{"compound": "hexagonal CaZn2", "space_group": "P6/mmm", "method": "r2SCAN, for the best-conducting or the mean polarisation", "remark": "above a zero of ε1 at 3.58 eV that is too damped to count", "energy of the first plasmon for the polarisation of highest conductivity or averaged over polarisations [eV]": 10.99}
{"compound": "rhombohedral barium perrhenate (BaRe2O8)", "space_group": "R-3", "method": "DFT (r2SCAN)", "formation energy per atom [eV/atom]": -2.19}